cubic TaVMoRu in F4̄3m, cubic was studied in SCAN, where its volume equals 14.9 Å³ per atom.
orthorhombic ordered Ca₄NPTe₀.₅Se₀.₅ in Amm2, orthorhombic was studied in DFT (r2SCAN), where its hole mass (harmonic mean over directions) equals 0.378 m_e and its highest zone-centre vibration of the computed cell equals 516.8 cm⁻¹.
Within r²SCAN+D3(BJ), YScCu2O4 in P-3m1 (remark: doubtful) is found to have a hole mass (harmonic mean over directions) of 4.681 m_e.
Within hybrid DFT (HSE06), monoclinic MgCu₂SiSTe₃ in Cm, monoclinic is found to have a mean electron mass of 0.20 electron masses.
Within DFT (PBEsol), hexagonal Ir₅In in P6̄2m, hexagonal (in the Pt₅In lattice) is found to have a resistivity at 300 K of 36.9 μΩ cm.
hexagonal BiTeF in P6₃mc, hexagonal was studied in DFT (PBEsol), where its lowest optical phonon at the zone centre (negative if imaginary) equals 10.84 cm⁻¹, its mean electronic relative permittivity equals 9.825 and its long-wavelength refractive index (mean over directions) equals 3.135.
trigonal CdPbTeO₆ in P312, trigonal was studied in MACE-MPA-0 (machine-learned potential), where its elastic constant C44 equals 29.86 GPa, its Poisson's ratio (Hill average) equals 0.329, its longitudinal speed of sound in a polycrystal equals 4.647 km/s, its transverse speed of sound in a polycrystal equals 2.345 km/s and its elastic Debye temperature equals 323.9 K.
rhombohedral AuCuF₆ in R3̄, rhombohedral was studied in DFT (LDA) (remark: doubtful: it relaxed to a cell whose proportions differ from the given one's by over 8%; without LO-TO splitting), where its top optical phonon equals 542 cm⁻¹.